transfer of one hydrogen atom from CH2* to the surface, leaving CH*, on IrAl(110) (Al/Ir-terminated, 5.9 preadsorbed Al(CH3)/nm²), periodic surface cell of 1.02 square nanometres by optB88-vdW//rev-vdW-DF2 (remark: the same calculation in rev-vdW-DF2 missed its lab check on clean surfaces' barriers; the layer rearranges into a higher form than its reference, and a lower one may exist) => activation energy from the adsorbed reactant 0.77 eV, transition-state energy relative to that on the clean surface, both referenced to the gas phase 1.04 eV
the reaction SiFI3* → SiI3* + F* on Si-terminated ZrSi2(021) (axes c < a < b) by optB88-vdW//rev-vdW-DF2 (remark: the same calculation in rev-vdW-DF2 missed its lab check; the path may rise further; only an estimate, as no saddle converged; further bonds break past the saddle) => activation energy from the adsorbed reactant 0.01 eV, E_a,app (from the gas-phase reactant) -0.91 eV
the reaction Pt(CH2CHCH)* → Pt* + CH2CHCH* on Pt(111) by RPBE//rev-vdW-DF2 => activation energy from the adsorbed reactant 0.73 eV
reaction AlH(acac)* → Al(acac)* + H* on Al-terminated NiAl(100), acac: acetylacetonate by rev-vdW-DF2 (remark: this method missed its lab check) => activation energy from the adsorbed reactant 0.58 eV
the reaction Ru(PhEt)(chd)* → Ru(cyclo[C(CH2CH2)CHCHCHCHCH])(chd)* + H* on Ru(10-15) precovered with 5.9 O per nm², 1.69 nm² cell, PhEt: ethylbenzene, chd: 1,3-cyclohexadiene by r²SCAN+rVV10//rev-vdW-DF2 (remark: the same calculation in rev-vdW-DF2 missed its lab check on clean surfaces' barriers; a bond is so stretched that an adsorbate may be little more than its pieces; the layer rearranges into a higher form than its reference, and a lower one may exist; the search may have missed a lower arrangement of the layer) => activation energy from the adsorbed reactant 0.64 eV
elementary step RhCl(CO)* + * → Rh(CO)* + Cl* on Rh(100) by optB88-vdW//rev-vdW-DF2 (remark: the same calculation in rev-vdW-DF2 missed its lab check) => activation energy from the adsorbed reactant 0.19 eV
elementary step CH3N(CH)CH2CN(CH)CH3* + * → CH3N(C)CH2CN(CH)CH3* + H* on Co(0001) by r²SCAN+rVV10//rev-vdW-DF2 (remark: the same calculation in rev-vdW-DF2 missed its lab check; its magnetic state may differ from rev-vdW-DF2's; the program warned about an electronic state) => activation energy from the adsorbed reactant 0.16 eV
reaction Al(CH3)2Cl* → Al(CH3)Cl* + CH3* on Al-terminated γ-TiAl(110) precovered with 17.5 F per nm², periodic surface cell of 1.37 square nanometres by RPBE//rev-vdW-DF2 (remark: the surface itself rearranges; the layer has a lower arrangement that the search missed; the barrier may be too high, as the path starts above the reactants' lowest state; the search may have missed a lower arrangement of the layer; may include a further rebuilding of the surface; DFT didn't follow the whole path) => activation energy from the adsorbed reactant 1.22 eV
breakdown of SiBr2(CH3)2 already adsorbed on tungsten (110) into SiBr2CH3* and CH3* by r²SCAN+rVV10//rev-vdW-DF2 (remark: the same calculation in rev-vdW-DF2 missed its lab check; the path may rise further; only an estimate, as no saddle converged; further bonds break past the saddle) => activation energy from the adsorbed reactant 0.43 eV, E_a,app (from the gas-phase reactant) -0.62 eV
reaction Mo(PhMe)2* → Mo(cyclo[C(CH2)CHCHCHCHCH])(PhMe)* + H* on Mo(110) precovered with 9.1 CO per nm², periodic surface cell of 1.75 square nanometres by optB88-vdW//rev-vdW-DF2 (remark: the same calculation in rev-vdW-DF2 missed its lab check on clean surfaces' barriers) => activation energy from the adsorbed reactant 0.36 eV, transition-state energy relative to that on the clean surface, both referenced to the gas phase -0.12 eV
adsorbed RuH2(PF3)4 splitting into adsorbed RuH2(PF3)3 and adsorbed PF3 on the Al-terminated (100) facet of RuAl, precovered with 4.3 C2H5 nm⁻², periodic surface cell of 1.61 square nanometres by optB88-vdW//rev-vdW-DF2 (remark: the same calculation in rev-vdW-DF2 missed its lab check on clean surfaces' barriers; an adsorbed state may be short-lived; only a state on top of the layer, and a chemisorbed one may have been missed; the barrier may be too high, as the path starts above the reactants' lowest state) => activation energy from the adsorbed reactant 1.35 eV
Si2H6* → 2 SiH3* reaction on silicon-terminated Mo3Si(110) carrying a 3.0 nm⁻² CO precoverage, periodic surface cell of 1.35 square nanometres by RPBE//rev-vdW-DF2 (remark: an adsorbate has partly split) => activation energy from the adsorbed reactant 0.10 eV
reaction Rh(PF3)* → Rh* + PF3* on Al/Rh-terminated RhAl(110) precovered with 7.9 P per nm², periodic surface cell of 1.01 square nanometres by rev-vdW-DF2 (remark: this method missed its lab check on clean surfaces' barriers; the surface itself rearranges; the layer rearranges into a lower form than its reference; the layer has a lower arrangement that the search missed; counts from the reactant's rearranged layer; the top may be too high, as its layer is in a higher form than the reactant's; the search may have missed a lower arrangement of the layer; the barrier may be too low, as DFT didn't follow the whole path) => activation energy from the adsorbed reactant 0.97 eV
IrF6* → IrF5* + F* on Ir(211) already carrying 6.4 × 10¹⁴ CH3/cm², periodic surface cell of 1.09 square nanometres by RPBE//rev-vdW-DF2 => activation energy from the adsorbed reactant 0.62 eV, E_a,app (from the gas-phase reactant) -0.03 eV
bond cleavage in adsorbed PF3 yielding PF2* + F* on the Mo/Si termination of tetragonal MoSi2(110) by rev-vdW-DF2 (remark: this method missed its lab check) => activation energy from the adsorbed reactant 0.76 eV, E_a,app (from the gas-phase reactant) -0.99 eV
the reaction Al(acac)(CH3)2* → Al(acac)(CH3)* + CH3* on Al/Cu-terminated θ-CuAl2(101), acac: acetylacetonate by r²SCAN+rVV10//rev-vdW-DF2 (remark: the same calculation in rev-vdW-DF2 missed its lab check) => activation energy from the adsorbed reactant 0.59 eV, E_a,app (from the gas-phase reactant) -0.73 eV
reaction Ni(EtCp)2* → Ni(EtCp)* + (EtCp)* on Ni/Si-terminated NiSi(111) precovered with 5.2 Cl per nm², periodic surface cell of 1.54 square nanometres by rev-vdW-DF2 (remark: this method missed its lab check on clean surfaces' barriers; the layer rearranges into a higher form than its reference, and a lower one may exist; the search may have missed a lower arrangement of the layer; a lower path may have been missed; DFT didn't follow the whole path; the saddle is mainly another motion than the bond's breaking) => activation energy from the adsorbed reactant 1.18 eV
the reaction Nb(CH3)3Cl2* → Nb(CH2)(CH3)2Cl2* + H* on Si-terminated NbSi2(10-12) precovered with 5.2 I per nm², 1.53 nm² cell by r²SCAN+rVV10//rev-vdW-DF2 (remark: the same calculation in rev-vdW-DF2 missed its lab check on clean surfaces' barriers) => activation energy from the adsorbed reactant 1.29 eV, E_a,app (from the gas-phase reactant) 0.60 eV
dissociation of adsorbed CH3C(CH2)N into adsorbed CH3CN and CH2 on Si-terminated CoSi2(111) with 5.4 preadsorbed N atoms per nm², periodic surface cell of 1.12 square nanometres by rev-vdW-DF2 (remark: this method missed its lab check on clean surfaces' barriers; the surface itself rearranges; the layer has a lower arrangement that the search missed; the barrier may be too high, as the path starts above the reactants' lowest state; may include a further rebuilding of the surface; the layer is metastable) => activation energy from the adsorbed reactant 2.62 eV
reaction SiCl4* → SiCl3* + Cl* on Si-terminated NiSi2(111) precovered with 8.7 Cl per nm², periodic surface cell of 1.15 square nanometres by rev-vdW-DF2 (remark: this method missed its lab check on clean surfaces' barriers; the surface itself rearranges; the barrier may be too high, as the path starts above the reactants' lowest state; the layer rearranges into a higher form than its reference, and a lower one may exist; the barrier may be too low, as DFT didn't follow the whole path) => activation energy from the adsorbed reactant 2.96 eV
splitting of Hf(NH)I* into HfI* + NH* on the mixed hafnium/nitrogen-terminated HfN(100) surface by r²SCAN+rVV10//rev-vdW-DF2 (remark: the same calculation in rev-vdW-DF2 missed its lab check; the saddle is mainly another motion than the bond's breaking) => activation energy from the adsorbed reactant 2.82 eV
reaction AlH2(iPr-amd)* → AlH2* + iPr-amd* on Al/Cu-terminated η2-CuAl(001) (axes b < c < a), iPr-amd: N,N'-diisopropylacetamidinate by rev-vdW-DF2 (remark: this method missed its lab check; the barrier may be too low, as DFT didn't follow the whole path) => activation energy from the adsorbed reactant 0.82 eV, E_a,app (from the gas-phase reactant) -1.34 eV
reaction SiH3N(CH3)2* → N(CH3)2* + SiH3* on Si-terminated PtSi(011) (axes b < a < c) precovered with 15.8 Si per nm², periodic surface cell of 1.58 square nanometres by r²SCAN+rVV10//rev-vdW-DF2 (remark: the same calculation in rev-vdW-DF2 missed its lab check on clean surfaces' barriers; the surface itself rearranges; the search may have missed a lower arrangement of the layer; DFT didn't follow the whole path) => activation energy from the adsorbed reactant 0.24 eV, E_a,app (from the gas-phase reactant) -0.92 eV, transition-state energy relative to that on the clean surface, both referenced to the gas phase 0.21 eV
TiSi2(131) surface step SiICH3(ad) → SiCH3(ad) + I(ad) (Strukturbericht C54, Si/Ti-terminated, cell edges a < b < c) by optB88-vdW//rev-vdW-DF2 (remark: the same calculation in rev-vdW-DF2 missed its lab check) => activation energy from the adsorbed reactant 0.08 eV
reaction Si2Cl6* → 2 SiCl3* on Ni-terminated δ-Ni2Si(100) (axes b < a < c) precovered with 13.4 Si per nm², periodic surface cell of 1.05 square nanometres by RPBE//rev-vdW-DF2 (remark: a lower path, on which other bonds change too, may exist; only an estimate, as no saddle converged; the reactant is unbound in this method, so this means little) => activation energy from the adsorbed reactant 1.48 eV
reaction AlBr* → Al* + Br* on Al-terminated D023-ZrAl3(110) by RPBE//rev-vdW-DF2 => activation energy from the adsorbed reactant 0.32 eV, E_a,app (from the gas-phase reactant) -1.33 eV
Ta(CH3)(NH2)Cl2* + CH3* formation from Ta(CH3)2(NH2)Cl2* on the (10-11) plane of ε-TaN with a terminating N layer by optB88-vdW//rev-vdW-DF2 (remark: the same calculation in rev-vdW-DF2 missed its lab check; a bond is so stretched that an adsorbate may be little more than its pieces) => activation energy from the adsorbed reactant 0.19 eV
surface reaction CH3CCHCCH_ads → CH3CCHC_ads + CH_ads on Ni2Al3(10-11), Al termination by optB88-vdW//rev-vdW-DF2 (remark: the same calculation in rev-vdW-DF2 missed its lab check) => activation energy from the adsorbed reactant 1.42 eV
reaction RuCl2(CO)3* → RuCl2(CO)2* + CO* on Ru/Si-terminated CsCl-type RuSi(110) precovered with 16.5 Ru per nm², periodic surface cell of 0.97 square nanometres by rev-vdW-DF2 (remark: this method missed its lab check on clean surfaces' barriers; the program warned about an electronic state; an adsorbed state may be short-lived; it may split as it lands; the surface itself rearranges) => activation energy from the adsorbed reactant 0.37 eV
reaction Sc(CH3NC(CH3)NCH2)Cp2* → ScCp2* + CH3NC(CH3)NCH2* on Sc/Si-terminated ScSi(010) (axes c < a < b) by rev-vdW-DF2 (remark: this method missed its lab check; an adsorbate's ring lies on the surface, and has nearly left its metal; only an estimate, as no saddle converged) => activation energy from the adsorbed reactant 1.00 eV
splitting of surface-bound MoOBr into surface-bound MoBr and one oxygen adatom on the (001) face of beta-Mo2N terminated by molybdenum and nitrogen by RPBE//rev-vdW-DF2 => activation energy from the adsorbed reactant 1.69 eV
Al(CH3)2Cl(ads) → Al(CH3)Cl(ads) + CH3(ads) on CoAl(110) (Al/Co termination, Al precoverage 14.3 nm⁻²), periodic surface cell of 0.91 square nanometres by optB88-vdW//rev-vdW-DF2 (remark: the same calculation in rev-vdW-DF2 missed its lab check on clean surfaces' barriers; it may split as it lands) => activation energy from the adsorbed reactant 0.07 eV